Compound, Symmetry, Case, Functional, Remark, Result
Ga2AlBP4, Pm, -, r2SCAN, -, mean electron mass 0.33 electron masses
ZrSc₂As₂SeS, Pmmm, 1/1 superlattice, r2SCAN, doubtful: it includes the strain energy of another functional's geometry, energy of formation -1.51 eV per atom